With DFT-LDA, we obtain for CdS (space group P63/mmc) (remark: doubtful: it includes the strain energy of another functional's geometry) an energy relative to the wurtzite structure of 123.0 meV/atom.

With DFT-LDA, we obtain for zinc-blende InN an energy relative to the wurtzite structure of 10.73 meV/atom.

With DFT (PBEsol), we obtain for the gallium nitride GaN (space group P63/mmc, #194) (remark: doubtful: it includes the strain energy of another functional's geometry) an energy relative to the wurtzite structure of 575.1 meV/atom.